Task: estimate the transition-state theory on rev-vdW-DF2//r2SCAN+rVV10 result for tricarbonyl(trimethylenemethane)ruthenium adsorbed on a full inhibitor layer of acetylacetone (enol) (bound by Hacac + OH* → C5H7O2* + H2O; 3.3 per nm²), less one molecule per cell, on amorphous HfO2 surface with an OH density of 6.7 nm⁻² (cell footprint 1.19 nm², gas pressure set to 10 Pa) (remark: not checked against measurements; one patch of a glass that a learned potential made; with estimated vibrations).
Answer: lg θeq for molecular adsorption at 250 °C, with no reactions considered -10.4

Q: What does transition-state theory on optB88-vdW//r2SCAN+rVV10 give for MoCl5 adsorbed on a full inhibitor layer of ethanol (bound by EtOH → C2H5O* + ½ H2; 4.7 per nm²), less one molecule per cell, on bare Cu(111) (1.48 nm² cell, gas at 10 Pa) (remark: not checked against measurements; the inhibitors move aside, over an unknown barrier; with estimated vibrations)?
A: The lg θeq for molecular adsorption at 400 °C, with no reactions considered is 0.0.

Q: What does transition-state theory on rev-vdW-DF2//r2SCAN+rVV10 give for HfCl4 adsorbed on a full inhibitor layer of 2,2,6,6-tetramethyl-3,5-heptanedione (enol) (bound by Hthd + NH2* → C11H19O2* + NH3; 1.7 per nm²) on NH2/NH-terminated amorphous Si3N4 (4.3 NH2/nm², 4.3 NH/nm²) (cell footprint 1.16 nm², gas pressure set to 10 Pa) (remark: not checked against measurements; one patch of a glass that a learned potential made; the slab has a lower form; with estimated vibrations)?
A: The lg θeq for molecular adsorption at 250 °C, with no reactions considered is -9.9.

Task: estimate the transition-state theory on r2SCAN+rVV10 result for (2,4-dimethylpentadienyl)(ethylcyclopentadienyl)ruthenium adsorbed on a full inhibitor layer of acetic acid (bound by AcOH → C2H3O2* + ½ H2; 5.6 per nm²) on clean TiN(100) (cell footprint 1.78 nm², gas pressure set to 10 Pa) (remark: not checked against measurements; its electronic state is in doubt; with estimated vibrations).
Answer: lg θeq for molecular adsorption at 250 °C, with no reactions considered -9.8

Task: estimate the transition-state theory on r2SCAN+rVV10 result for bis(cyclopentadienyl)dimethylhafnium adsorbed on amorphous Al2O3 surface with an OH density of 7.2 nm⁻² (cell footprint 1.11 nm², gas pressure set to 10 Pa) (remark: not checked against measurements; includes a surface proton's move; one patch of a glass that a learned potential made; the slab has a lower form).
Answer: lg θeq for molecular adsorption at 250 °C, with no reactions considered -7.2

Q: What does transition-state theory on optB88-vdW//r2SCAN+rVV10 give for bis(ethylcyclopentadienyl)ruthenium adsorbed on a full inhibitor layer of benzaldehyde (bound by benzaldehyde → C7H5O* + ½ H2; 2.5 per nm²), less one molecule per cell, on bare ruthenium(0001) (cell footprint 1.57 nm², gas pressure set to 10 Pa) (remark: not checked against measurements; with estimated vibrations)?
A: The lg θeq for molecular adsorption at 250 °C, with no reactions considered is -2.3.

Task: estimate the transition-state theory on ωB97M-V//r2SCAN+rVV10 result for bis(ethylcyclopentadienyl)ruthenium adsorbed on a full inhibitor layer of (dimethylamino)trimethylsilane (bound by SiMe3(NMe2) + H* → SiC3H9* + C2H7N; 3.0 per nm²), less one molecule per cell, on hydroxylated monoclinic ZrO2(-111) facet bearing 4.5 bridging OH groups per square nanometer (cell footprint 1.33 nm², gas pressure set to 10 Pa) (remark: not checked against measurements; with estimated vibrations).
Answer: lg θeq for molecular adsorption at 250 °C, with no reactions considered -2.9

Q: What does transition-state theory on optB88-vdW//r2SCAN+rVV10 give for (cyclopentadienyl)tris(dimethylamido)hafnium adsorbed on a full inhibitor layer of pivalic acid (bound by tBuCOOH + OH* → C5H9O2* + H2O; 2.8 per nm²), less one molecule per cell, on amorphous SiO2 surface with an OH density of 4.1 nm⁻² (cell footprint 1.45 nm², gas pressure set to 10 Pa) (remark: not checked against measurements; one patch of a glass that a learned potential made; the slab has a lower form; with estimated vibrations)?
A: The lg θeq for molecular adsorption at 250 °C, with no reactions considered is -2.7.

Task: estimate the transition-state theory on optB88-vdW//r2SCAN+rVV10 result for tricarbonyl(trimethylenemethane)ruthenium adsorbed on a full inhibitor layer of bis(dimethylamino)dimethylsilane (bound by SiMe2(NMe2)2 + H* → SiC4H12N* + C2H7N; 2.0 per nm²) on amorphous TiO2 surface with an OH density of 4.1 nm⁻² (cell footprint 1.46 nm², gas pressure set to 10 Pa) (remark: not checked against measurements; one patch of a glass that a learned potential made; with estimated vibrations).
Answer: lg θeq for molecular adsorption at 250 °C, with no reactions considered -6.9

Task: estimate the transition-state theory on optB88-vdW//r2SCAN+rVV10 result for MoO2Cl2 adsorbed on a full inhibitor layer of acetic acid (bound by AcOH + OH* → C2H3O2* + H2O; 3.9 per nm²) on amorphous Ta2O5 surface with an OH density of 4.7 nm⁻² (cell footprint 1.27 nm², gas pressure set to 10 Pa) (remark: not checked against measurements; one patch of a glass that a learned potential made; the slab has a lower form; with estimated vibrations).
Answer: lg θeq for molecular adsorption at 400 °C, with no reactions considered -5.2

Q: What does transition-state theory on HSE06-D3(BJ)//r2SCAN+rVV10 give for dicarbonyl(methylcyclopentadienyl)(nitrosyl)molybdenum adsorbed on Si(100)-(2×1), with one H on each dimer atom (1.18 nm² cell, gas at 10 Pa) (remark: not checked against measurements)?
A: The lg θeq for molecular adsorption at 250 °C, with no reactions considered is -7.9.

Task: estimate the transition-state theory on rev-vdW-DF2//r2SCAN+rVV10 result for bis(tert-butylimido)bis(dimethylamido)molybdenum adsorbed on a full inhibitor layer of bis(dimethylamino)dimethylsilane (bound by SiMe2(NMe2)2 → SiC6H17N2* + ½ H2; 2.0 per nm²) on bare molybdenum(110) (cell footprint 1.54 nm², gas pressure set to 10 Pa) (remark: not checked against measurements; with estimated vibrations).
Answer: lg θeq for molecular adsorption at 250 °C, with no reactions considered -10.4

Task: estimate the transition-state theory on optB88-vdW//r2SCAN+rVV10 result for tetrakis(dimethylamido)hafnium adsorbed on hydroxylated wurtzite ZnO(0001), with 5.6 bridging OH per nm² (1.08 nm² cell, gas at 10 Pa) (remark: not checked against measurements; includes a rearrangement of the surface; the polar slab has an unscreened field).
Answer: lg θeq for molecular adsorption at 250 °C, with no reactions considered 0.0

Q: What does transition-state theory on rev-vdW-DF2//r2SCAN+rVV10 give for tetrakis(dimethylamido)hafnium adsorbed on a full inhibitor layer of (dimethylamino)trimethylsilane (bound by SiMe3(NMe2) + H* → SiC3H9* + C2H7N; 2.7 per nm²) on amorphous MoO3 with an OH density of 4.1 nm⁻², as a model of native Mo oxide (cell footprint 1.46 nm², gas pressure set to 10 Pa) (remark: not checked against measurements; one patch of a glass that a learned potential made; with estimated vibrations)?
A: The lg θeq for molecular adsorption at 250 °C, with no reactions considered is -9.5.

Q: What does transition-state theory on r2SCAN+rVV10 give for Mo(CO)6 adsorbed on a full inhibitor layer of thiophene (bound by thiophene → C4H4S*; 2.7 per nm²), less one molecule per cell, on bare tungsten(110) (cell footprint 1.48 nm², gas pressure set to 10 Pa) (remark: not checked against measurements; with estimated vibrations)?
A: The lg θeq for molecular adsorption at 250 °C, with no reactions considered is -7.4.